Simulation summary

formula, symmetry, system, method, remark, result
In5Ga3Te4Se4, #8, "2D form, number of layers: 2", rVV10, -, electron effective mass 0.32 m0
WMo2ReSe8, #6, -, r2SCAN+D3(BJ)-ATM, -, mean atomic volume 20.8 Å3/atom
Pd4Au3Al, #139, "neutral vacant Au site (VAu) (next to 4 Al and 8 Pd), vs. pure elements, 32 atoms/cell", r2SCAN+SOC, doubtful: it includes the strain energy of another functional's geometry, energy of formation 1.05 eV
Cd2SnSiAs4, #121, -, r2SCAN+D3(BJ)-ATM, -, average DOS within approximately ±0.4 eV of the Fermi level 0.114 states/eV per atom
Hf4Co7Ge6, #229, "Cd substituting for Ge (CdGe), x_Cd = 16.7%", PBEsol, -, average DOS within approximately ±0.4 eV of the Fermi level 0.563 states/eV per atom
PbGeN6Br2, #6, -, HSE06, doubtful: it relaxed to a cell whose proportions differ from the given one's by over 8%, electron effective mass 0.84 m0
Pt2NiPdS8, #2, -, HSE06+D3(BJ), -, computed band gap 0.00 eV
BaAg2HfSe4, #23, -, PBEsol, -, mean atomic volume 26.9 Å3/atom